Calculated properties

Ga2Fe3 (space group R-3m) by r2SCAN -> R at λ = 450 nm 54 %, R at λ = 550 nm 59 %, R at λ = 633 nm 60 %, R at λ = 650 nm 60 %
AuAgPt2Mg4 (space group R-3m) by r2SCAN -> R at λ = 450 nm 72 %, R at λ = 550 nm 75 %, R at λ = 633 nm 72 %, R at λ = 650 nm 74 %
TiNiGe (space group Pnma) by r2SCAN -> R at λ = 450 nm 50 %, R at λ = 550 nm 54 %, R at λ = 633 nm 54 %, R at λ = 650 nm 55 %
Au4Cu15Pt (space group P4/mmm) by r2SCAN -> R at λ = 450 nm 56 %, R at λ = 550 nm 64 %, R at λ = 633 nm 70 %, R at λ = 650 nm 71 %
RhMnGe (space group Ima2) by r2SCAN -> R at λ = 450 nm 51 %, R at λ = 550 nm 46 %, R at λ = 633 nm 50 %, R at λ = 650 nm 51 %
ScBiS2 (space group C2/c) by r²SCAN+rVV10 -> R at λ = 450 nm 30 %, R at λ = 550 nm 42 %, R at λ = 633 nm 35 %, R at λ = 650 nm 33 %
Ti2Rh5Al (space group Pbam) by r2SCAN -> R at λ = 450 nm 62 %, R at λ = 550 nm 58 %, R at λ = 633 nm 58 %, R at λ = 650 nm 58 %
Ti3PSe3 (space group I4_132) by r2SCAN -> R at λ = 450 nm 33 %, R at λ = 550 nm 37 %, R at λ = 633 nm 45 %, R at λ = 650 nm 47 %
Rh2CrGa (space group I4/mmm) by r2SCAN -> R at λ = 450 nm 53 %, R at λ = 550 nm 60 %, R at λ = 633 nm 62 %, R at λ = 650 nm 62 %
SnRhSr (space group P4/nmm) by r²SCAN+rVV10 -> R at λ = 450 nm 44 %, R at λ = 550 nm 46 %, R at λ = 633 nm 57 %, R at λ = 650 nm 57 %
Y5PdAl4 (space group P4/mmm) by r2SCAN -> R at λ = 450 nm 56 %, R at λ = 550 nm 59 %, R at λ = 633 nm 60 %, R at λ = 650 nm 60 %
PdRa2O4 (space group I4/mmm) by r2SCAN -> R at λ = 450 nm 13 %, R at λ = 550 nm 34 %, R at λ = 633 nm 39 %, R at λ = 650 nm 38 %
Ir2NiYSi2 (space group Imma) by r2SCAN -> R at λ = 450 nm 46 %, R at λ = 550 nm 47 %, R at λ = 633 nm 53 %, R at λ = 650 nm 53 %
Ni2ZrLa (space group P4/mmm) by r2SCAN -> R at λ = 450 nm 49 %, R at λ = 550 nm 49 %, R at λ = 633 nm 52 %, R at λ = 650 nm 52 %
Ga2Mg2Ca2Ba (space group R-3m) by r2SCAN -> R at λ = 450 nm 47 %, R at λ = 550 nm 53 %, R at λ = 633 nm 51 %, R at λ = 650 nm 51 %
ZnZr3 (space group Pmma) by r2SCAN -> R at λ = 450 nm 57 %, R at λ = 550 nm 55 %, R at λ = 633 nm 59 %, R at λ = 650 nm 60 %
Sc2N (space group R-3m) by r2SCAN -> R at λ = 450 nm 26 %, R at λ = 550 nm 41 %, R at λ = 633 nm 48 %, R at λ = 650 nm 49 %
Sn5Ni2La4 (space group C2/m) by r2SCAN -> R at λ = 450 nm 46 %, R at λ = 550 nm 47 %, R at λ = 633 nm 51 %, R at λ = 650 nm 51 %
GaHf3CN (space group P-3m1) by r2SCAN -> R at λ = 450 nm 52 %, R at λ = 550 nm 54 %, R at λ = 633 nm 54 %, R at λ = 650 nm 54 %
AuPd4Sr2As3 (space group P-4m2) by r2SCAN -> R at λ = 450 nm 40 %, R at λ = 550 nm 49 %, R at λ = 633 nm 51 %, R at λ = 650 nm 51 %
PtNb5Ti6 (space group Immm) by r2SCAN -> R at λ = 450 nm 54 %, R at λ = 550 nm 57 %, R at λ = 633 nm 61 %, R at λ = 650 nm 61 %
In2Ir2RhY3Ge (space group Amm2) by r2SCAN -> R at λ = 450 nm 51 %, R at λ = 550 nm 46 %, R at λ = 633 nm 49 %, R at λ = 650 nm 51 %
Ga4Ag2PdBa (space group R-3m) by r2SCAN -> R at λ = 450 nm 54 %, R at λ = 550 nm 57 %, R at λ = 633 nm 61 %, R at λ = 650 nm 60 %
Bi3Au8Sr (space group R3m) by r2SCAN -> R at λ = 450 nm 58 %, R at λ = 550 nm 57 %, R at λ = 633 nm 62 %, R at λ = 650 nm 63 %